Task: estimate the optB88-vdW//r2SCAN+rVV10 result for the reaction O-H* + RuCp2 → O-Ru(C5H5)* + CpH (RuCp2 = bis(cyclopentadienyl)ruthenium) on methylated amorphous SiO2 (a model of SiOCH), with 2.8 Si-CH3 and 1.4 OH per nm² (1.45 nm² cell) (remark: r2SCAN+rVV10 missed its lab check on barriers; a lower path may exist; one patch of a glass that a learned potential made; the slab may have a lower form).
Answer: activation barrier (from the adsorbed state) 1.95 eV and transition-state energy (relative to the separated reactants) 1.05 eV

Q: What does optB88-vdW//r2SCAN+rVV10 give for the reaction SiMe2(tBu)(NMe2) → SiMe2(tBu)* + NMe2* (SiMe2(tBu)(NMe2) = (tert-butyl)(dimethylamino)dimethylsilane) on clean Cu(111) (0.88 nm² supercell) (remark: r2SCAN+rVV10 missed its lab check on barriers)?
A: The activation barrier (from the adsorbed state) is 2.13 eV and the transition-state energy (relative to the separated reactants) is 1.27 eV.

Task: estimate the ωB97M-V//r2SCAN+rVV10 with a CCSD(T) cluster correction result for the reaction SiH3* → SiH2* + H* (decomposition of an adsorbed fragment; the group's H moves to a surface C atom that is two bonds from its site) at two neighbouring atoms of a step's edge (C-SiH3 and bare C) on otherwise H-covered 4H-SiC(0001) with bilayer steps (2.62 nm² cell) (remark: r2SCAN+rVV10 missed its lab check on barriers).
Answer: activation barrier 0.83 eV and reverse barrier 1.61 eV

Task: estimate the r2SCAN+rVV10 result for the reaction Mo(PhEt)2 → C16H19Mo* + H* (by C-H scission, on the surface's metal atoms; Mo(PhEt)2 = bis(ethylbenzene)molybdenum) at a full inhibitor layer of butylphosphonic acid (bound by BuPO3H2 → PC4H10O3* + ½ H2; 5.6 per nm²), less one molecule per cell, on TiN(100) (clean surface) (1.78 nm² supercell) (remark: not checked against measurements; from a constrained structure, not a true saddle; its electronic state is in doubt).
Answer: activation barrier (from the adsorbed state) 3.29 eV

Task: estimate the rev-vdW-DF2//r2SCAN+rVV10 result for the etch step (*Si)GeCl3 + *Si-Cl → *Si-*Si + GeCl4(g), where the two that stay were already bonded before the step (GeCl4 leaving, with a neighbour's Cl; once the site has reacted with 2 Cl2; Ge in place of the reacting Si atom) on Si(100)-(2×1), with one Cl on each dimer atom (1.18 nm² cell) (remark: r2SCAN+rVV10 missed its lab check on barriers; includes the strain of a crowded layer).
Answer: activation barrier (from an intermediate) 0.16 eV, reverse barrier (from an intermediate) 0.36 eV and overall barrier (largest rise from any state to a later one, desorption included) 0.35 eV

Q: What does HSE06-D3(BJ)//r2SCAN+rVV10 give for the etch step (*Ge)(*GeH)(*Si)SiH + HF(g) → (*Ge)(*GeH)SiHF + *SiH (HF breaking the Si-Si back bond) on Si0.5Ge0.5(100)-(2×1), with one H on each dimer atom (at the Si that starts bonded to H at 1.49, Si at 2.36, Ge at 2.40 and Ge at 2.45 Å, whose 2.36 Å bond breaks, 1.22 nm² cell) (remark: r2SCAN+rVV10 missed its lab check on barriers; one random arrangement of the alloy)?
A: The activation barrier (from the adsorbed state) is 1.79 eV, the transition-state energy (relative to the separated reactants) is 1.60 eV, the reverse barrier is 2.04 eV and the overall barrier (largest rise from any state to a later one) is 1.79 eV.

Q: What does PBE0-D3(BJ) on r2SCAN+rVV10 geometries give for the reaction Si-N + NH3 → Si-NH2 + H-N of one molecule with one Si-N bond in a-Hf$_{2}$Si$_{2}$O$_{5}$N$_{2}$ (via the lowest-energy TS located among the bonds studied) (remark: barely checked against measurements; a learned potential made the glass; probably about 0.2 eV too low, to judge by coupled cluster on molecules; the search is unsure in glasses with a metal; a higher saddle may lie on the way; includes the molecule's move from another atom, where it may react more easily)?
A: The activation barrier (from the molecule's lowest state beside the bond) is 0.28 eV.

Task: estimate the rev-vdW-DF2//r2SCAN+rVV10 result for the reaction MoCl5 → MoCl4* + Cl* on Cu2O(100) with 5.6 bridging OH per nm² (a model of copper's native oxide) (1.43 nm² cell) (remark: r2SCAN+rVV10 missed its lab check on barriers; a lower path may exist; a spin crossing wasn't calculated; an electron probably moves on adsorption; includes a rearrangement of the surface).
Answer: activation barrier (from the adsorbed state) 0.45 eV

Task: estimate the rev-vdW-DF2//r2SCAN+rVV10 result for the etch step (*N)Si(OH)3 + H2O(g) → *NH + Si(OH)4(g) (H2O breaking the last Si-N back bond; once the site has reacted with 2 H2O) on β-Si$_{3}$N$_{4}$(0001) surface with 6.0 NH$_{2}$ and 6.0 NH groups per nm² (1.50 nm² surface cell) (remark: r2SCAN+rVV10 missed its lab check on barriers).
Answer: activation barrier (from the adsorbed state) 1.67 eV, transition-state energy (relative to the separated reactants) 1.16 eV and reverse barrier (from the adsorbed products) 2.36 eV

Q: What does rev-vdW-DF2//r2SCAN+rVV10 give for the reaction O-H* + MoCp2H2 → O-MoH(C5H5)2* + H2 (MoCp2H2 = bis(cyclopentadienyl)dihydridomolybdenum) on amorphous Al$_{2}$O$_{3}$ surface bearing 7.2 OH groups per nm² (1.11 nm² supercell) (remark: r2SCAN+rVV10 missed its lab check on barriers; one patch of a glass that a learned potential made; the slab has a lower form)?
A: The activation barrier (from the adsorbed state) is 2.43 eV and the transition-state energy (relative to the separated reactants) is 1.43 eV.

Task: estimate the r2SCAN+rVV10 result for the reaction CF3C2H4SH → C3H4F3S* + H* (by C-H scission) on clean W(110) (1.13 nm² supercell) (remark: this method missed its lab check on barriers).
Answer: activation barrier (from the adsorbed state) 0.60 eV and transition-state energy (relative to the separated reactants) -1.40 eV

Task: estimate the optB88-vdW//r2SCAN+rVV10 result for the reaction OH* + pyrrole → NC4H4* + H2O on amorphous HfO$_{2}$ surface bearing 6.7 OH groups per nm² (1.19 nm² supercell) (remark: r2SCAN+rVV10 missed its lab check on barriers; an approximate top, which may be no true saddle; one patch of a glass that a learned potential made).
Answer: activation barrier (from the adsorbed state) 0.59 eV and transition-state energy (relative to the separated reactants) -0.30 eV

Task: estimate the HSE06-D3(BJ)//r2SCAN+rVV10 result for the etch step CCl4(g) → CCl3 (near the surface, with no covalent bond to it) + Cl (on 1 Zr), where the CCl3 is held as a cation (CCl4 breaking its C-Cl bond) on pristine monoclinic ZrO$_{2}$($\bar{1}$11) (1.33 nm² surface cell) (remark: not checked against measurements).
Answer: activation barrier (from the adsorbed state) 1.30 eV, transition-state energy (relative to the separated reactants) 0.42 eV, reverse barrier 0.11 eV and overall barrier (largest rise from any state to a later one) 1.30 eV

Q: What does r2SCAN+rVV10 give for the reaction Si-H + HF → Si-F + H2 of one molecule with one Si-H bond in a-Si:H with 10 at.% H (H$_{12}$Si$_{108}$ model) (via the lowest-energy TS located among the bonds studied) (remark: barely checked against measurements; a learned potential made the glass; probably about 0.2 eV too low, to judge by coupled cluster on molecules)?
A: The activation barrier (from the molecule's lowest state beside the bond) is 1.32 eV.

Q: What does RPBE//r2SCAN+rVV10 give for the reaction Br* + H* → HBr(g) (recombinative desorption) at two neighbouring top atoms (Ge-Br and Ge-H) on otherwise H-terminated Ge(111) (1.25 nm² surface cell) (remark: r2SCAN+rVV10 missed its lab check on barriers; no saddle was found)?
A: The activation barrier is 1.80 eV.

Task: estimate the r2SCAN+rVV10 result for the reaction In-O + H2O → In-OH + H-O of one molecule with one In-O bond in amorphous InGaZnO4 (at one 2.19 Å bond picked as typical, with the attacked In bonded to 6 O, and the leaving O to 4 In at angles of 108°, 112° and 139° to the bond) (remark: barely checked against measurements; a learned potential made the glass; other bonds change too; probably about 0.2 eV too low, to judge by coupled cluster on molecules; the search is unsure in glasses with a metal; includes the molecule's move from another atom, where it may react more easily; the attacked bond doesn't fully break).
Answer: activation barrier (from the molecule's lowest state beside the bond) 0.97 eV